{"formula": "monoclinic InGaZnO4", "sg": "P2/m", "case": "O vacancy complexed with Al substituting for Ga, with its cations ordered, on the O site with 2 Ga + 2 Zn neighbours at a mean 1.99 Å, net spin 1 μB at charge +1 and 0 μB at charge 0, in a metastable form at charge +1", "xc": "DD-r2SCAN", "remark": "one charge is never the lowest (negative U); the pair isn't bound at some charges; such values missed their lab check", "Franck–Condon relaxation energy in charge state +1 after a vertical transition from charge state 0 [eV]": 1.37, "HR factor, q = +1, starting at the q = 0 geometry": 63, "effective phonon energy ħΩ in charge state +1, along the +1/0 configuration coordinate [meV]": 19, "Franck–Condon relaxation energy in charge state 0 after a vertical transition from charge state +1 [eV]": 1.16, "HR factor, q = 0, starting at the q = +1 geometry": 47, "effective phonon energy ħΩ in charge state 0, along the +1/0 configuration coordinate [meV]": 21}